{"compound": "HgPbSe2", "space_group": "P3m1, no. 156", "method": "DFT (PBE)", "elastic constant C11 [GPa]": 42.64, "elastic constant C12 [GPa]": 26.81, "elastic constant C13 [GPa]": 26.98, "elastic constant C33 [GPa]": 48.99, "elastic constant C44 [GPa]": -5.57}
{"compound": "Mn2CuAl", "space_group": "Pmmm, no. 47", "system": "strained +1.5% in shear between [010] and [100]", "method": "DFT (LDA)", "net magnetization [μB per atom]": 1.1}